[r2SCAN+rVV10] Tb6OsI10 in P-1 (remark: may be too low, without LO-TO splitting): maximum phonon frequency = 189 cm-1
[r2SCAN+rVV10] SiOF2 in P21: maximum phonon frequency = 1249 cm-1, zone-center wavenumber νLO of the highest longitudinal mode = 1249 cm-1, phonon band center = 463 cm-1, Debye temp. (from avg. phonon frequency) = 888 K, largest frequency gap in the phonon band structure = 104 cm-1, zero-point energy = 86.1 meV per atom
[r2SCAN] M-LiO8Ta3: maximum phonon frequency = 915 cm-1, phonon band center = 377 cm-1, Debye temp. (from avg. phonon frequency) = 723 K, largest frequency gap in the phonon band structure = 87 cm-1, zero-point energy = 70.1 meV per atom, specific heat at constant volume at 298 K = 0.330 J g⁻¹ K⁻¹
[r2SCAN+rVV10] ordered Bi2Te1.5Se1.5 in Cm: maximum phonon frequency = 166 cm-1, zone-center wavenumber νLO of the highest longitudinal mode = 165 cm-1, phonon band center = 91 cm-1, Debye temp. (from avg. phonon frequency) = 175 K, largest frequency gap in the phonon band structure = 0 cm-1, zero-point energy = 17.0 meV per atom
[r2SCAN+U] VO2 in P-1: maximum phonon frequency = 872 cm-1, phonon band center = 401 cm-1, Debye temp. (from avg. phonon frequency) = 770 K, largest frequency gap in the phonon band structure = 0 cm-1, zero-point energy = 74.6 meV per atom, specific heat at constant volume at 298 K = 0.654 J g⁻¹ K⁻¹ [measured: VO2.00 (alloy): Debye temperature 700 K (powder, calorimetric, from heat capacity at 150 K, semiconducting phase)]
[r2SCAN] BLaS3 in P21/m: maximum phonon frequency = 894 cm-1, zone-center wavenumber νLO of the highest longitudinal mode = 893 cm-1, phonon band center = 290 cm-1, Debye temp. (from avg. phonon frequency) = 557 K, largest frequency gap in the phonon band structure = 338 cm-1, zero-point energy = 54.0 meV per atom
[r2SCAN+rVV10] Pd2Se3 in Cmcm: maximum phonon frequency = 264 cm-1, phonon band center = 154 cm-1, Debye temp. (from avg. phonon frequency) = 295 K, largest frequency gap in the phonon band structure = 6 cm-1, zero-point energy = 28.6 meV per atom, specific heat at constant volume at 298 K = 0.263 J g⁻¹ K⁻¹
[r2SCAN+rVV10] Sr2GeSe4 in Ama2: maximum phonon frequency = 293 cm-1, zone-center wavenumber νLO of the highest longitudinal mode = 293 cm-1, phonon band center = 135 cm-1, Debye temp. (from avg. phonon frequency) = 258 K, largest frequency gap in the phonon band structure = 55 cm-1, zero-point energy = 25.0 meV per atom
[r2SCAN] As2CaO8Zr in I-4m2: maximum phonon frequency = 960 cm-1, zone-center wavenumber νLO of the highest longitudinal mode = 955 cm-1, phonon band center = 405 cm-1, Debye temp. (from avg. phonon frequency) = 778 K, largest frequency gap in the phonon band structure = 213 cm-1, zero-point energy = 75.4 meV per atom
[r2SCAN] BaBAsO5 in P3121: maximum phonon frequency = 1127 cm-1, zone-center wavenumber νLO of the highest longitudinal mode = 1120 cm-1, phonon band center = 458 cm-1, Debye temp. (from avg. phonon frequency) = 880 K, largest frequency gap in the phonon band structure = 35 cm-1, zero-point energy = 85.3 meV per atom
[r2SCAN] B4CuHo2O10 in P21/c: maximum phonon frequency = 1287 cm-1, zone-center wavenumber νLO of the highest longitudinal mode = 1272 cm-1, phonon band center = 549 cm-1, Debye temp. (from avg. phonon frequency) = 1053 K, largest frequency gap in the phonon band structure = 0 cm-1, zero-point energy = 102.0 meV per atom
[r2SCAN] Ag2F6MgSr in P21/c: maximum phonon frequency = 511 cm-1, zone-center wavenumber νLO of the highest longitudinal mode = 511 cm-1
[r2SCAN+rVV10] ordered Ba0.2Ca0.8Te in C2/m: maximum phonon frequency = 214 cm-1, zone-center wavenumber νLO of the highest longitudinal mode = 213 cm-1, phonon band center = 115 cm-1, Debye temp. (from avg. phonon frequency) = 222 K, largest frequency gap in the phonon band structure = 0 cm-1, zero-point energy = 21.5 meV per atom
[r2SCAN+U] weberite-type Ba2O7U2: maximum phonon frequency = 742 cm-1, phonon band center = 264 cm-1, Debye temp. (from avg. phonon frequency) = 506 K, largest frequency gap in the phonon band structure = 48 cm-1, zero-point energy = 49.0 meV per atom, specific heat at constant volume at 298 K = 0.270 J g⁻¹ K⁻¹
[r2SCAN+rVV10] P2S7Zr in Fddd: maximum phonon frequency = 641 cm-1, zone-center wavenumber νLO of the highest longitudinal mode = 640 cm-1, phonon band center = 278 cm-1, Debye temp. (from avg. phonon frequency) = 533 K, largest frequency gap in the phonon band structure = 70 cm-1, zero-point energy = 51.7 meV per atom
[r2SCAN] AgCu2PSe4 in I-42m: maximum phonon frequency = 384 cm-1, zone-center wavenumber νLO of the highest longitudinal mode = 375 cm-1, phonon band center = 153 cm-1, Debye temp. (from avg. phonon frequency) = 294 K, largest frequency gap in the phonon band structure = 148 cm-1, zero-point energy = 28.5 meV per atom
[r2SCAN] aluminum nitride in P42/mnm: maximum phonon frequency = 965 cm-1, zone-center wavenumber νLO of the highest longitudinal mode = 965 cm-1, phonon band center = 530 cm-1, Debye temp. (from avg. phonon frequency) = 1017 K, largest frequency gap in the phonon band structure = 0 cm-1, zero-point energy = 98.6 meV per atom [measured: AlN (hexagonal, P63mc): Debye temperature 903 K (from elastic constants, from single-crystal elastic constants); AlN (wurtzite, P63mc): zone-centre LO phonon 888 cm⁻¹ (A1 (E parallel to c))]
[r2SCAN] Hf2N2S in P-3m1: maximum phonon frequency = 728 cm-1, zone-center wavenumber νLO of the highest longitudinal mode = 696 cm-1, phonon band center = 333 cm-1, Debye temp. (from avg. phonon frequency) = 640 K, largest frequency gap in the phonon band structure = 79 cm-1, zero-point energy = 62.0 meV per atom
[r2SCAN] IrSSb in Pca21: maximum phonon frequency = 365 cm-1, phonon band center = 213 cm-1, Debye temp. (from avg. phonon frequency) = 408 K, largest frequency gap in the phonon band structure = 28 cm-1, zero-point energy = 39.6 meV per atom, specific heat at constant volume at 298 K = 0.196 J g⁻¹ K⁻¹
[r2SCAN+rVV10] BCl3 in P63/m: maximum phonon frequency = 982 cm-1, zone-center wavenumber νLO of the highest longitudinal mode = 982 cm-1, phonon band center = 307 cm-1, Debye temp. (from avg. phonon frequency) = 589 K, largest frequency gap in the phonon band structure = 447 cm-1, zero-point energy = 57.1 meV per atom
[r2SCAN] IrLaP in I41md: maximum phonon frequency = 334 cm-1, phonon band center = 152 cm-1, Debye temp. (from avg. phonon frequency) = 292 K, largest frequency gap in the phonon band structure = 79 cm-1, zero-point energy = 28.4 meV per atom, specific heat at constant volume at 298 K = 0.195 J g⁻¹ K⁻¹
[r2SCAN] CrKSe2 in R-3m: maximum phonon frequency = 274 cm-1, zone-center wavenumber νLO of the highest longitudinal mode = 272 cm-1, phonon band center = 157 cm-1, Debye temp. (from avg. phonon frequency) = 301 K, largest frequency gap in the phonon band structure = 0 cm-1, zero-point energy = 29.2 meV per atom
[r2SCAN] sodium pentafluorotellurate(IV) in Pnma: maximum phonon frequency = 627 cm-1, zone-center wavenumber νLO of the highest longitudinal mode = 627 cm-1
[r2SCAN+U] BaCo3O6 in C2/m: maximum phonon frequency = 673 cm-1, zone-center wavenumber νLO of the highest longitudinal mode = 672 cm-1, phonon band center = 415 cm-1, Debye temp. (from avg. phonon frequency) = 797 K, largest frequency gap in the phonon band structure = 0 cm-1, zero-point energy = 77.3 meV per atom